First-principles data

formula & space group & system & functional & result \\
\hline
BiSn$_{3}$Ag$_{4}$Ba$_{2}$ & P-4m2, #115 & $\mathrm{Sb_{Sn}}$ (4-fold site), 1 in 12 & mBEEF & electronic density of states near the Fermi level (within about 0.4 eV) 0.444 states/eV per atom \\
YLa$_{2}$Sb$_{2}$ & P4/mbm, #127 & - & LDA & electronic density of states near the Fermi level (within about 0.4 eV) 0.961 states/eV per atom \\
Al$_{4}$Co$_{2}$Sc$_{3}$ & P-6, #174 & $\mathrm{Zn_{Al}}$ (8-fold site), 1 in 12 & r2SCAN+rVV10 & electronic density of states near the Fermi level (within about 0.4 eV) 0.535 states/eV per atom; spin polarization ratio near the Fermi energy -7.89 %; total magnetic moment per cell 1.628 μB; maximum local spin moment 0.758 μB \\
Zr$_{4}$GeSi & P4/mcc, #124 & neutral $\mathrm{H_{i}}$, 24-atom cell & PBEsol & electronic density of states near the Fermi level (within about 0.4 eV) 0.523 states/eV per atom \\